Calculated properties

- MoF6 on Si0.5Ge0.5(100)-(2×1):H, one H on every dimer atom, coverage 0.82 per nm², reacted: split into MoF4 (on Si) and 2 × F (on Si), 2 Mo-F bonds opened: r2SCAN+rVV10 (remark: not checked against measurements; one random arrangement of the alloy; other products may be lower) reactive adsorption energy from the gas (negative if exothermic) -1.92 eV
- NF3/a-SiO2 with 4.1 surface OH groups per nm², coverage 0.69 per nm², reacted: split into NOF (with O from the surface, unbound) and 2 × F (on Si), 2 F-N bonds opened: r2SCAN+rVV10 (remark: this method missed its lab check; one small patch, and a learned potential made the glass; the surface is metastable, as it has a lower form; other products may be lower) reactive adsorption energy from the gas (negative if exothermic) -4.55 eV
- HI adsorbed on hydroxylated monoclinic ZrO2(-111), with 4.5 bridging OH per nm², coverage 0.75 per nm², reacted: split into I (on Zr) and H (on O), 1 I-H bond opened: RPBE-D3//r2SCAN+rVV10 (remark: not checked against measurements; other products may be lower) reactive adsorption energy from the gas (negative if exothermic) -1.74 eV
- CF on fluorinated α-Al2O3(0001), bridging F density 15.3 × 10¹⁴ cm⁻², coverage 0.73 per nm², reacted: CF2 (with F from the surface, on Al): RPBE-D3//r2SCAN+rVV10 (remark: not checked against measurements; other products may be lower) reactive adsorption energy from the gas (negative if exothermic) -0.07 eV
- pyridine adsorbed on Si(100)-(2×1), with one F on each dimer atom, coverage 0.85 per nm², reacted: its N on 1 Si, 1 of its C on 1 Si, inserted into a surface bond, and in the surface 1 Si-Si bond opened: ωB97M-V//r2SCAN+rVV10 (remark: not checked against measurements; other products may be lower) reactive adsorption energy from the gas (negative if exothermic) -0.78 eV
- GeCl4/C54-TiSi2(001), clean surface, coverage 0.64 per nm², reacted: split into Ge (on Si) and 4 × Cl (on Ti), 4 Ge-Cl bonds opened: r2SCAN+rVV10 (remark: not checked against measurements; the thin slab distorts; the surface is metastable, as it has a lower form) reactive adsorption energy from the gas (negative if exothermic) -6.51 eV
- RuCpEt(CO)2 adsorbed on amorphous Si3N4 with 4.3 NH2 and 4.3 NH per nm², coverage 0.86 per nm², reacted: 1 of its C on 1 N, 1 of its O on 1 Si, inserted into a surface bond, and in the surface 1 Si-N bond opened: rev-vdW-DF2//r2SCAN+rVV10 (remark: not checked against measurements; one small patch, and a learned potential made the glass; the surface is metastable, as it has a lower form; other products may be lower) reactive adsorption energy from the gas (negative if exothermic) -0.83 eV
- Br2 on clean Ru(0001), coverage 0.99 per nm², reacted: split into 2 × Br (on Ru), 1 Br-Br bond opened: r2SCAN+rVV10 (remark: this method missed its lab check) reactive adsorption energy from the gas (negative if exothermic) -5.57 eV
- AlMe3 adsorbed on Ge(100)-(2×1), with one OH and one H on each dimer, and every OH on the same side of the row, coverage 0.78 per nm², reacted: split into AlC2H7O (with OH from the surface, on O) and CH3 (on Ge), 1 Al-C bond opened: RPBE-D3//r2SCAN+rVV10 (remark: not checked against measurements; counts from the monomer, though the vapour can be largely dimers; other products may be lower) reactive adsorption energy from the gas (negative if exothermic) -2.29 eV
- Cl2 adsorbed on W(110)-(2×1)-O with 0.5 ML O in threefold hollows, coverage 0.88 per nm², reacted: split into 2 × Cl (on W), 1 Cl-Cl bond opened: r2SCAN+rVV10 (remark: not checked against measurements) reactive adsorption energy from the gas (negative if exothermic) -5.39 eV
- Sn(NMe2)4 adsorbed on hydroxylated monoclinic HfO2(-111), with 2.3 terminal OH, 2.3 bridging OH and 2.3 H2O per nm², coverage 0.76 per nm², reacted: SnC8H25N4 (with H from the surface, on Hf and O): HSE06-D3//r2SCAN+rVV10 (remark: not checked against measurements; other products may be lower) reactive adsorption energy from the gas (negative if exothermic) -2.69 eV
- ZnEt2 adsorbed on Ir(111), with a quarter layer of O in fcc hollows (2×2), coverage 0.98 per nm², reacted: split into ZnC2H5 (on Ir) and C2H5 (on Ir), 1 Zn-C bond opened: r2SCAN+rVV10 (remark: not checked against measurements) reactive adsorption energy from the gas (negative if exothermic) -2.78 eV
- H2 adsorbed on bare Co(0001), coverage 1.19 per nm², reacted: split into 2 × H (on Co), 1 H-H bond opened: RPBE (remark: the same calculation in r2SCAN+rVV10 missed its lab check; other products may be lower) reactive adsorption energy from the gas (negative if exothermic) -0.46 eV
- WO2Cl2 on clean Cu(111), coverage 1.14 per nm², reacted: split into WO2Cl (on Cu) and Cl (on Cu), 1 W-Cl bond opened: r2SCAN+rVV10 (remark: this method missed its lab check; other products may be lower) reactive adsorption energy from the gas (negative if exothermic) -1.85 eV
- hexafluorobutadiene adsorbed on hydroxylated wurtzite ZnO(10-10), with 3.0 terminal OH, 3.0 bridging OH and 3.0 H2O per nm², coverage 0.75 per nm², reacted: C4HOF6 (with OH from the surface, on Zn): rev-vdW-DF2//r2SCAN+rVV10 (remark: not checked against measurements; other products may be lower) reactive adsorption energy from the gas (negative if exothermic) -0.96 eV
- Si2Cl6 adsorbed on bare Mo(110), coverage 0.89 per nm², reacted: split into 2 × SiCl (on Mo) and 4 × Cl (on Mo), 1 Si-Si and 4 Si-Cl bonds opened: rev-vdW-DF2 (remark: the same calculation in r2SCAN+rVV10 missed its lab check; other products may be lower) reactive adsorption energy from the gas (negative if exothermic) -8.48 eV
- O2 adsorbed on bare θ-TaN(0001), ending in Ta, coverage 1.12 per nm², reacted: split into 2 × O (on Ta), 1 O-O bond opened: RPBE (remark: the same calculation in r2SCAN+rVV10 missed its lab check; the surface is metastable, as it has a lower form) reactive adsorption energy from the gas (negative if exothermic) -10.05 eV
- atomic F adsorbed on diamond(100)-(2×1), with one H on each dimer atom, coverage 0.99 per nm², reacted: HF (with H from the surface, unbound): rev-vdW-DF2//r2SCAN+rVV10 (remark: not checked against measurements) reactive adsorption energy from the gas (negative if exothermic) -2.09 eV, reactive adsorption energy (against half a free F2 molecule) -0.91 eV
- SiH2(NHtBu)2 adsorbed on fluorinated β-Ga2O3(010), with 2.9 terminal F and 8.7 bridging F per nm², coverage 0.49 per nm², reacted: split into SiC8H21N2F (with F from the surface, on Ga) and H (on Ga), 1 Si-H bond opened: ωB97M-V//r2SCAN+rVV10 (remark: not checked against measurements; the surface is metastable, as it has a lower form; other products may be lower) reactive adsorption energy from the gas (negative if exothermic) -3.25 eV
- acetylacetone (enol) adsorbed on bare bixbyite In2O3(111), coverage 0.56 per nm², reacted: split into C5H7O2 (on In) and H (on O), 1 O-H bond opened: RPBE-D3//r2SCAN+rVV10 (remark: other products may be lower) reactive adsorption energy from the gas (negative if exothermic) -1.86 eV
- SiMe3Cl adsorbed on bare AlN(10-10), coverage 1.08 per nm², reacted: split into SiC3H9 (on Al and N) and Cl (on Al), 1 Si-Cl bond opened: r2SCAN+rVV10 (remark: not checked against measurements; other products may be lower) reactive adsorption energy from the gas (negative if exothermic) -2.93 eV
- AlCl3 on GaN(10-10) with full OH coverage of the top Ga atoms and full H coverage of the top N atoms (one per atom), coverage 1.01 per nm², reacted: split into AlOHCl2 (with OH from the surface, on O) and Cl (on Ga), 1 Al-Cl bond opened: rev-vdW-DF2//r2SCAN+rVV10 (remark: not checked against measurements; counts from the monomer, though the vapour can be largely dimers; other products may be lower) reactive adsorption energy from the gas (negative if exothermic) -2.32 eV
- SiI4 on the bare (101) surface of anatase TiO2, coverage 0.86 per nm², reacted: split into SiI3 (on O and Ti) and I (on Ti), 1 I-Si bond opened: rev-vdW-DF2//r2SCAN+rVV10 (remark: not checked against measurements; other products may be lower) reactive adsorption energy from the gas (negative if exothermic) -1.53 eV
- SF6 on clean Ti(0001), coverage 0.84 per nm², reacted: split into SF (on Ti) and 5 × F (on Ti), 5 S-F bonds opened: vdW-DF2 (remark: the same calculation in r2SCAN+rVV10 missed its lab check; other products may be lower) reactive adsorption energy from the gas (negative if exothermic) -21.54 eV
- SiH(NMe2)3 adsorbed on bare RuAl(110), coverage 1.00 per nm², reacted: split into SiC6H18N3 (on Ru) and H (on Ru), 1 Si-H bond opened: vdW-DF2 (remark: the same calculation in r2SCAN+rVV10 missed its lab check; other products may be lower) reactive adsorption energy from the gas (negative if exothermic) -1.45 eV
- H2O2 on an initially clean (110) surface of NiAl, coverage 1.08 per nm², reacted: split into 2 × OH (on Al and Ni), 1 O-O bond opened: RPBE (remark: the same calculation in r2SCAN+rVV10 missed its lab check; other products may be lower) reactive adsorption energy from the gas (negative if exothermic) -4.24 eV
- HF on clean tetragonal SrTiO3(001) with an outermost TiO2 layer, coverage 0.83 per nm², reacted: split into F (on Ti) and H (on O), 1 F-H bond opened: RPBE-D3//r2SCAN+rVV10 (remark: not checked against measurements; the real surface's reconstruction is left out; other products may be lower) reactive adsorption energy from the gas (negative if exothermic) -1.88 eV
- MeOH adsorbed on bare hexagonal La2O3(0001), coverage 0.83 per nm², reacted: split into CH3O (on La) and H (on La and O), 1 O-H bond opened: rev-vdW-DF2//r2SCAN+rVV10 (remark: other products may be lower) reactive adsorption energy from the gas (negative if exothermic) -0.75 eV
- HCOOH adsorbed on bare rutile SnO2(110), coverage 0.78 per nm², reacted: split into CHO2 (on Sn) and H (on O), 1 O-H bond opened: r2SCAN+rVV10 (remark: depends on the slab's thickness; other products may be lower) reactive adsorption energy from the gas (negative if exothermic) -3.09 eV